Computed values

ωB97M(2)//PBE0-D3(BJ) predicts that the gas-phase reaction Sc(OMe)3 → ScH(OMe)2 + HCHO (remark: not checked against measurements; the saddle lies below the separated products) has a ΔH‡ (298 K), one step of 182.2 kJ/mol. ωB97M-V//PBE0-D3(BJ) predicts that the gas-phase reaction Nb(OEt)5 + SiH4 → NbH(OEt)4 + SiH3(OEt) (remark: not checked against measurements; the saddle lies below the separated products; a lower saddle may have been missed) has a one-step activation enthalpy at 298 K relative to the separated reactants of 24.6 kJ/mol, a ΔG‡ (298 K, 1 bar), one step, relative to separated reactants of 75 kJ/mol, a ΔG‡ (500 K, 1 bar), one step, relative to separated reactants of 108 kJ/mol and a ΔG‡ (700 K, 1 bar), one step, relative to separated reactants of 142 kJ/mol. ωB97M-V//PBE0-D3(BJ) gives the gas-phase reaction Hf(NMe2)3(NiPr2) → HfH(NMe2)3 + iPrN=CMe2 (remark: not checked against measurements; the saddle lies below the separated products) a ΔH‡ (298 K), one step of 151.0 kJ/mol, a Gibbs activation energy of the one-step reaction at 298 K and 1 bar of 157 kJ/mol, a Gibbs activation energy of the one-step reaction at 500 K and 1 bar of 159 kJ/mol and a Gibbs activation energy of the one-step reaction at 700 K and 1 bar of 160 kJ/mol. r2SCAN-D4//PBE0-D3(BJ) predicts that the gas-phase reaction SiH2I2 → SiI2 + H2 (remark: the same calculation in ωB97M-V missed its lab check) has a ΔH‡ (298 K), one step of 247.0 kJ/mol. ωB97M(2)//PBE0-D3(BJ) gives the gas-phase reaction BBr3 + HF → BFBr2 + HBr (remark: not checked against measurements; the barrier from the reactants' complex may be much higher) a one-step activation enthalpy at 298 K relative to the separated reactants of 59.8 kJ/mol. CCSD(T)//ωB97X-D3(BJ) predicts that the gas-phase formation of SiHCl2OCH(CH3)2 and H2 from SiH2Cl2 and CH3CH(CH3)OH by protonolysis (remark: the same calculation in ωB97M-V missed its lab check on activation energies) has a ΔH‡(298 K) relative to separated reactants on the singlet surface of 110.3 kJ/mol. PBE0-D3(BJ)//ωB97X-D3(BJ) predicts that WO2Cl2 + H2 → WH(O)(OH)Cl2 (addition, gas phase) (remark: not checked against measurements) has a ΔH‡(298 K) relative to separated reactants on the singlet surface of 139.1 kJ/mol. r2SCAN-D4//PBE0-D3(BJ) gives the gas-phase reaction SiMeCl3 + NH3 → SiMeCl2(NH2) + HCl (remark: not checked against measurements; the barrier from the reactants' complex may be much higher) a one-step activation enthalpy at 298 K relative to the separated reactants of 50.5 kJ/mol.